Calculated properties

- Ti2Mo2Pt in I4/mmm: r²SCAN calculated density 10.28 g cm⁻³, mean nearest-neighbour distance 2.718 Å, lattice constant a 3.166 Å, c 15.56 Å, Pt-site bond length averaged over the 8 nearest neighbours 2.730 Å
- HfTi3C2N2 in Pmmm: r2SCAN+SOC volume 10.4 A^3/atom